{"compound": "H/Ge(001)-(2×1), H-covered everywhere but the reaction site", "system": "reaction SiCl3* + H* → SiCl2* + HCl(g) (elimination from an adsorbed fragment; the group's Cl leaves with the other site's H, and its Si atom bonds to that site) at neighbouring atoms of two dimers in one row (Ge-SiCl3 and Ge-H), 2.56 nm² cell", "method": "HSE06-D3(BJ)//r2SCAN+rVV10 with a ωB97M-V cluster correction", "remark": "not checked against measurements", "energy barrier [eV]": 3.27, "Ea,rev (from adsorbed products) [eV]": 1.49}
{"compound": "monoclinic O2Zr", "space_group": "No. 14", "system": "Al_{Zr}–Cl_{O} center, charge -1, spin 1/2, on the O site with 3 Zr at a mean 2.09 Å, about C1 symmetry, nucleus: Zr with 6 O at 2.11 to 2.29 Å and 1 Cl at 2.52 Å, with the most spin", "method": "DD-PBE0 on HSE06 geometries", "remark": "not checked against measurements", "CQ(⁹¹Zr) [MHz]": -21.7}